Simulation summary

At the MACE-MPA-0 (machine-learned potential) level, NdNiAuSi3 (P-6m2, #187) shows a min. optical phonon freq. at Γ (imag. as negative) of -70.09 cm^-1.
According to PBE, NaAlSi (P4/nmm, #129) ((110) biaxial strain, ε = -1%) has an out-of-plane strain normal to (110) of 0.752 %.